{"compound": "tetragonal Ta8Sb (tantalum antimonide)", "space_group": "I4/mmm", "method": "MS-B86bl", "average volume per atom [A^3/atom]": 18.2}
{"compound": "rhombohedral Rb3SbF6", "space_group": "R3", "system": "under biaxial strain of +1% in the (0001) plane", "method": "PBEsol", "remark": "doubtful", "reciprocal of the direction-averaged inverse hole effective mass [m_0]": 5.741}